Simulation summary

With GGA-PBEsol, we obtain for P substituting for N in δ′-Ti2N (I41/amd) (1 in 10) a density of states within about 0.4 eV of the Fermi level of 0.509 states/eV per atom.
With GGA-PBE, we obtain for a neutral Ni-on-Hf antisite (site 2 of 2) in Hf4Ni4PbSi3 (P-43m) (24-atom cell) (remark: doubtful: the moment doesn't fit the electron count, so bands are partly filled on this k-mesh) a net spin moment of the cell of 2.341 μB and a largest spin moment on one atom of 0.841 μB.
With optB86b-vdW, we obtain for a neutral interstitial C atom (C(i)) in rock-salt HfN (Fm-3m) (32-atom cell, N-rich) (remark: doubtful: it includes the strain energy of another functional's geometry) a defect formation energy of 4.19 eV.
With optB88-vdW, we obtain for a two-dimensional (2D) nanosheet of Ge2 Se3 Sn2 Te1 (Pm) (2 layers) (remark: doubtful) an ionization energy of 4.28 eV.
Calculations on a (11-20)-oriented C2 Nb1 V1 surface (P-6m2) (4.4 Å film) with r²SCAN yield a work function of 3.83 eV.
Calculations on a neutral Al vacancy in CeAl2 (Fd-3m) (24-atom cell) with GGA-PBEsol yield a density of states within about 0.4 eV of the Fermi level of 1.920 states/eV per atom, a spin polarisation near the Fermi level of 44.58 %, a net spin moment of the cell of 6.546 μB and a largest spin moment on one atom of 0.682 μB.
Calculations on S3 Se1 Ta1 W1 (P3m1) with r2SCAN+D3(BJ) yield a lattice constant a of 3.277 Å and a lattice constant c of 24.90 Å.
With GGA-PBE, we obtain for ordered Hf0.75Zr0.25N (Imm2) a volume of 11.8 Å³/atom.
With PET-OMAD-S (machine-learned potential), we obtain for a (0 1 0)-oriented Ni1 Pd1 Si2 surface (Pmn21) (5.4 Å film) a surface energy of 1.79 J/m2.
Calculations on Ta incorporated on the Ti sublattice (Ta(Ti)) in FeB-type TiSi (25% Ta) with GGA-PBEsol yield a density of states within about 0.4 eV of the Fermi level of 0.452 states/eV per atom.
Calculations on Pb substituting for Bi in demicheleite-(Cl) (BiSCl) (Pnma) (1 in 8) with PBE+D3(BJ) yield a lattice constant a of 7.917 Å, a lattice constant b of 4.011 Å, a lattice constant c of 9.481 Å, a mean distance from the doped site to its 5 nearest neighbours of 2.869 Å and a change in volume per atom of -0.640 %.
With PBE+D3(BJ), we obtain for a two-dimensional (2D) nanosheet of Hf1 Se2 Te2 Zr1 (Pm) (2 layers) a cleavage energy of 0.49 J/m2.